First-principles data

At the HSE06 level, NaS2F2 [C2/m] shows a Debye characteristic temperature from elastic data of 311.3 K.